Simulation summary

C (carbon) (Fd-3m), Be-N pair (Be_{C}–N_{C}), charge +1, spin 1, about C3v symmetry, nucleus: C with 4 C at 1.49 to 1.55 Å, 1.49 Å from the atom with the most spin, mean of 3 alike by DD-PBE0 on HSE06 geometries → ¹³C isotropic hyperfine parameter a_iso -4.58 MHz, anisotropic ¹³C HFC A_aniso (A∥ = A_iso + 2A_aniso) 1.07 MHz, spin-up minus spin-down electron count in the atom's Voronoi cell 0.008 electrons
amorphous Al₂O₃ surface carrying 7.2 × 10¹⁴ OH/cm², band of the O-H stretch of hydrogen-bonded OH bonded to two Al (the lower in wavenumber of 2 such; one mode per cell), 1.1 nm² cell by rev-vdW-DF2 (remark: not checked against measurements; one small patch, and a learned potential made the glass) → per-cell infrared absorption intensity for light polarized normal to the surface 61 km/mol
decomposition of Mo(CO)₆* to Mo(CO)₅* + CO* on t-MoSi₂(112) with Si termination and a precoverage of 4.8 H/nm², 1.65 nm² cell by RPBE//rev-vdW-DF2 (remark: the reactant is unbound in this method, so this means little) → forward barrier Ea,fwd, referenced to the adsorbed reactant 1.55 eV
an O vacancy with added S near the interface of amorphous SiO2 on amorphous InGaZnO4, 0.3 Å into the amorphous SiO2 from interface 1 by HSE06 hybrid DFT (remark: one site in one model) → integrated spin density in charge state 0 0.00 Bohr magnetons, d(S–Si), shortest bond of the S atom, q = 0 2.111 angstrom, Q(S) from IAO analysis, charge state 0 -0.53 e
AlN(10-10) with all Al on-top sites singly occupied by OH and all N on-top sites by H, band of the bend of OH bonded to Al (mixed with the Al-O stretch of OH bonded to Al; 4 modes per cell) at the reacting site before the step O-H* + MoO2Cl2 → O-MoO2Cl* + HCl, 0.9 nm² cell by r2SCAN+rVV10 → harmonic frequency ω of the band's lowest-frequency mode 798 cm-1, harmonic frequency ω of the band's highest-frequency mode 837 cm-1
HfF4(100) with one added HfF4 unit, ligand transfer F* + Sn(acac)2 → acac* + SnF(acac), which hands acac to the added Hf atom (originally bonded to 6 F), 1.52 nm² cell by ωB97M-V//r2SCAN+rVV10 (remark: not checked against measurements) → E_ads before reaction (negative = bound) -1.75 eV, ΔE_rxn (separated reactants → separated products) -1.06 eV, ΔE_rxn (separated reactants → adsorbed products, before desorption) -2.60 eV, product desorption energy 1.54 eV, reaction energy from the separated reactants to the separated products, in the surface's lowest form found -1.27 eV
hydroxylated monoclinic ZrO2(-111), with 4.5 bridging OH per nm², Si atom (bonded to 4 H, and to 2 O of the surface) of intact adsorbed SiH4, coverage 0.75 per nm² by r2SCAN ΔSCF on r2SCAN+rVV10 geometries (remark: not checked against measurements; a bond of the surface opens) → Si 2p3/2 XPS peak shift in binding energy, referenced to Si with 4 bonded H neighbours in SiH₄ vapour -1.88 eV, initial-state contribution to the silicon 2p3/2 chemical shift from silicon with 4 bonded hydrogen neighbours in SiH₄ vapour 0.14 eV, final-state component ΔE_final of the Si 2p3/2 shift from Si bonded to 4 H in SiH₄ gas -2.02 eV
otherwise H-terminated Si(110), band of the bend of SiH bonded to three Si (8 modes per cell) beside the reacting site before the step BCl3(g) → BCl2* + Cl* (at two bonded surface atoms (bare Si and bare Si)), 1.3 nm² cell by DFT (PBEsol) (remark: not checked against measurements; rough, from few k-points) → infrared intensity per cell, sum of the two in-plane polarizations 2200 km/mol
W (tungsten) (Im-3m), Sn on W's site at the ⟨100⟩ edge dislocation, Burgers vector ⟨100⟩, line along ⟨011⟩, glide plane (011), one defect per 8.9 Å of line by r2SCAN on PBEsol geometries (remark: this method missed its lab check) → dislocation binding energy Eb (Eb > 0 means attraction) 1.76 eV
layered hexagonal (held flat) AlN with Zn on 8.33% of the cation sites and Ti on 8.33% of the cation sites, clamped to the wurtzite phase's (0001) plane at +1% biaxial strain, one quasi-random Al40Zn4Ti4N48 cell by DFT (PBEsol) (remark: not checked against measurements) → energy difference from the wurtzite film, E − E_film(wurtzite) 251.2 meV per formula unit
the gas-phase protolysis AlCl2F + HCl → AlCl3 + HF by transition-state theory with Eckart tunneling on ωB97M-V//ωB97X-D3(BJ) (remark: this method missed its lab check on rates; overstated, as the saddle lies below the reactants) → common logarithm of the high-pressure limiting rate coefficient in cm³ molecule⁻¹ s⁻¹ at 100 °C -13.4, common logarithm of the high-pressure limiting rate coefficient in cm³ molecule⁻¹ s⁻¹ at 200 °C -12.7, common logarithm of the high-pressure limiting rate coefficient in cm³ molecule⁻¹ s⁻¹ at 300 °C -12.4, common logarithm of the high-pressure limiting rate coefficient in cm³ molecule⁻¹ s⁻¹ at 400 °C -12.4
amorphous InGaZnO_x (In/Ga/Zn molar ratio 2/1/1), O atom (bonded to 3 In and 1 Ga; 3.44 Å from the defect) at an O vacancy with one H 2.6 Å away (charge -1; as H on metal; the missing O was bonded to 1 In, 1 Ga and 2 Zn; the metals nearest to the vacant site are Ga at 1.6 Å, In at 1.7 Å, Zn at 2.2 Å, Zn at 2.3 Å and Zn at 3.6 Å) by r2SCAN meta-GGA (remark: such values missed their lab check; a learned potential made the glass; metals trap two of the electrons, and in HSE06 such forms are almost never as stable as charge +1) → oxygen-17 quadrupolar coupling C_Q -2.74 MHz, asymmetry ηQ of the quadrupole coupling tensor 0.53
amorphous Hf₂Si₂O₅N₂ network, reaction Si-O + H2 → Si-H + H-O of one molecule with one Si-O bond, mean over 3 typical bonds by r2SCAN on r2SCAN+rVV10 geometries (remark: the same calculation in r2SCAN+rVV10 missed its lab check on reaction energies; a learned potential made the glass; the search is unsure in glasses with a metal; at some sites the attacked bond doesn't fully break) → E(product) − E(empty glass) − E(free molecule) 1.76 eV
aqueous conversion of [Cr(C2H3O2)2(H2O)4]⁺ (octahedral, quartet, ligand bound by 2 carboxyl O) to [Cr(C2H3O2)2(H2O)3]⁺ (octahedral, quartet, ligand bound by 3 carboxyl O), balanced by liquid water; ligand, in any protonation state: acetate by r2SCAN-D4/SMD//B3LYP-D4 with no outer waters (remark: not checked against measurements) → standard-state Gibbs free energy change (25 °C) 10.1 kJ/mol
amorphous InGaZnO_x (In/Ga/Zn molar ratio 3/2/1), O atom (bonded to 1 In, 1 Ga and 2 Zn; 3.59 Å from the defect) at an O vacancy holding two H (charge 0; as two H on metals; the missing O was bonded to 3 In and 1 Ga; nearest metals In at 2.1 Å, Ga at 2.2 Å, In at 2.4 Å, In at 2.4 Å and Ga at 3.7 Å) by r2SCAN meta-GGA (remark: not checked against measurements; a learned potential made the glass; with the core hole its sign may differ) → initial-state contribution to the O 1s binding energy shift from the average over O atoms in the defect-free film -0.12 eV, initial-state ΔBE(O 1s) vs. the same atom without the defect 0.02 eV
zincblende SiGe (F-43m), Au substitutional on Si, an ordered alloy, charge 0, spin 1/2, about Cs symmetry, nucleus: Si with 4 Ge at 2.35 to 2.40 Å, 4.78 Å from the atom with the most spin by PBEsol on HSE06 geometries (remark: not the lowest state that a search found; the ground state is unsure; sensitive to the k-mesh) → spin-up minus spin-down electron count in the atom's Voronoi cell -0.001 electrons
Si–Si oxidation in Si(OH)₃–SiH₂OH (Si cluster model) by CH3COOOH(aq), 3 further explicit waters, etchant at 1 mol/L, multistep oxidation by LC-ωPBE-D3(BJ)/SMD//B3LYP-D4 (remark: this method missed its lab check; a lower path may exist) → effective activation Gibbs energy at 25 °C (maximum rise above the lowest preceding minimum, reactants included) 84.5 kJ/mol, log10 of the per-bond transition state theory rate in s⁻¹ at 25 °C in 1 M etchant -2.0
amorphous In-Ga-Zn oxide (In:Ga:Zn = 3:1:2), O atom (bonded to 1 Ga and 3 Zn; 2.65 Å from the defect) at an O vacancy (charge +2; the missing O was bonded to 1 In, 2 Ga and 1 Zn; nearest metals Zn at 2.2 Å, Ga at 2.3 Å, Ga at 2.4 Å, In at 2.5 Å and Zn at 3.4 Å) by HSE06 on r2SCAN geometries (remark: such values missed their lab check; a learned potential made the glass) → oxygen-17 quadrupolar coupling C_Q -3.83 MHz
AlAs (aluminum arsenide) (F-43m), recoiling As atom, bonded to 4 Al, 144-atom cell at 0 K, kicked along [-0.2 -1 -0.57], 29° from pointing at a bonded neighbour, on a line that passes 1.2 Å from the Al atom 2.1 Å ahead, one trajectory after a recoil of 29.7 eV by r2SCAN molecular dynamics → kinetic energy of the primary knock-on atom at 6.49 fs 27.50 eV, kinetic energy of the primary knock-on atom at 7.82 fs 26.39 eV, kinetic energy of the primary knock-on atom at 12.03 fs 21.83 eV, kinetic energy of the primary knock-on atom at 18.39 fs 16.55 eV, kinetic energy of the primary knock-on atom at 27.73 fs 13.91 eV, kinetic energy of the primary knock-on atom at 40.52 fs 9.71 eV
HfZrO₄ (HZO) (P-1), Pd substitutional on Zr, an ordered alloy by HSE06 hybrid DFT (remark: less sure for a partly filled d or f shell; the host's gap may be too narrow) → (2-/3-) defect level above the top of the valence band 4.33 eV, (2-/3-) defect level below the bottom of the conduction band 1.12 eV, (3-/4-) defect level above the top of the valence band 5.02 eV, (3-/4-) defect level below the bottom of the conduction band 0.43 eV
GaAs (gallium(III) arsenide), Mg-O pair (Mg_{Ga}–O_{As}), charge 0, atom: O with 2 Ga at 1.97 Å and 1 Mg at 2.00 Å, part of the defect by PBEsol ΔSCF on r2SCAN geometries (remark: such values missed their lab check; one k-point can split like atoms by about 0.3 eV; less sure, as charge may have moved towards the hole) → ΔEB(O 1s) relative to O_As (q = +1) -0.38 eV
hydroxylated wurtzite ZnO(0001), with 5.6 bridging OH per nm², reaction OH* + N2H4 → NHNH2* + H2O (surface group's replacement), 1.08 nm² cell by r2SCAN+rVV10 (remark: the polar slab has an unscreened field) → TS distance between the H and O atoms that become bonded 1.27 angstrom, TS distance between the Zn and N atoms that become bonded 2.08 angstrom, TS bond length of the N–H bond that is cleaved 1.23 angstrom, length of the shortest of 3 scissile Zn–O bonds in the TS geometry 1.95 angstrom, TS bond length r(Zn–O), longest of 3 bonds broken in the reaction 3.88 angstrom, minimum possible magnitude of the imaginary frequency at the saddle point 407 cm-1
NbAl₃ (niobium trialuminide) (I4/mmm), vacancy-assisted Y migration, on Al's site, paired with a vacancy of Al by RPBE on r2SCAN geometries (remark: not checked against measurements; activation energies built on it missed their lab check) → activation energy for migration within the (001) plane 1.60 eV, upper bound on the 3D migration barrier 2.21 eV, highest saddle-point energy for solute jumps, relative to the most stable solute–vacancy pair 1.60 eV
a-GaZnO (Ga:Zn = 1:2), Zn atom (bonded to 4 O at 1.93 to 2.02 Å), defect-free, quenched sample 7 by HSE06 on r2SCAN geometries (remark: such values missed their lab check; a learned potential made the glass) → ⁶⁷Zn quadrupolar coupling constant C_Q -15.1 MHz
OH/H-terminated Ge(100)-(2×1) (one of each per dimer, all OH on the same side of the dimer row), Br atom (no bond to the surface; accepting 2 H bonds from O) of reacted HBr (split into Br (with no bond to the surface) and H (on O)), coverage 0.78 per nm² by r2SCAN on r2SCAN+rVV10 geometries (remark: other products may be lower) → atoms-in-molecules (AIM) charge on Br in the ground state -0.70 e, Br Bader charge (core-hole state, incl. hole charge) 0.03 e, increase in the adsorbate's Bader electron population with the core hole (an overestimate of the charge transfer) 0.27
amorphous Ga-Zn oxide (Ga:Zn = 2:1), O atom (bonded to 1 Ga and 2 Zn at 1.85 to 1.99 Å), defect-free, quenched sample 8 by HSE06 on r2SCAN geometries (remark: such values missed their lab check; a learned potential made the glass) → oxygen-17 quadrupolar coupling C_Q -3.49 MHz
Ir atom dissolved interstitially in amorphous Sc₂O₃, charge +1, Fermi level at mid-gap, mean over cells' lowest sites by HSE06 on r2SCAN geometries (remark: not checked against measurements; a learned potential made the glass) → solution energy referenced to the isolated Ir atom -3.93 eV
V-doped 3C-SiC (F-43m) with 6.25% of the Si sites substituted (3.0×10²¹ cm⁻³), periodic array of neutral dopants, at the undoped r2SCAN lattice, site symmetry -42m, no spin-orbit coupling by r2SCAN meta-GGA (remark: not checked against measurements; another form is close in energy, and other methods may prefer it) → doping-induced shift of the lowest level of the split valence band edge (majority spin) -0.250 eV, weight of the valence band maximum (VBM) state in its lowest split level, majority spin 57 %, doping-induced shift of the second-lowest level of the split valence band edge (majority spin) -0.208 eV, spectral weight of the second-lowest-energy component of the split valence band maximum in the majority-spin channel 30 %
8-formula-unit BaZrO₃ perovskite supercell with 1 C substituted for Zr, stress-free, space group Cm, pseudocubic axes a ≤ b ≤ c by DFT (PBEsol) (remark: not checked against measurements) → cell parameter a 4.173 angstrom, b 4.181 angstrom, unit-cell edge length c 4.181 angstrom, volume per f.u. 72.91 Å^3, average bond angle at the anions bridging octahedra 167.3 degrees, largest cell-angle deviation Δθ_max from 90° 0.7 degrees
reaction SiH3N(CH3)2* → SiH2N(CH3)2* + H* on Si-terminated PtSi(011) (axes b < a < c) precovered with 3.8 PF3 per nm², 1.58 nm² cell by rev-vdW-DF2 (remark: counts from the reactant's rearranged layer) → Si-H bond length in the transition state (breaking bond) 1.71 angstrom, magnitude of the imaginary vibrational wavenumber at the saddle point, slab kept rigid 135 cm-1, total net Bader charge of the adsorbed species in the TS geometry 0.19 e, ΔE_ZPE‡ for the forward reaction -0.05 eV
amorphous InGaZnO₄ surface carrying 6.9 × 10¹⁴ OH/cm², band of the antisymmetric Si-O stretch of O bonded to Ga and Si (mixed with the Ga-O stretch of O bonded to Ga and Si; one mode per cell) at the reacting site after the step O-H* + O-SiH2(NEt2)* → (O)2SiH2* + HNEt2 (earlier: SiH2(NEt2)2 binds at O-H and loses NEt2 as HNEt2), 1.2 nm² cell by DFT (PBEsol) (remark: such values missed their lab check in r2SCAN+rVV10; one small patch, and a learned potential made the glass; the product may have lower forms) → harmonic normal-mode frequency 948 cm-1
Zn2SnO4 (P4122), As on O's site, on the 8d site with 3 Zn + 1 Sn neighbours at a mean 2.04 Å by r2SCAN with HSE06 band edges (remark: a lower state may be missing; a charge may not be stable; the host's gap may be too narrow; this method missed its lab check) → (1+/0) defect level above the top of the valence band 2.14 eV, (1+/0) defect level below the bottom of the conduction band 1.13 eV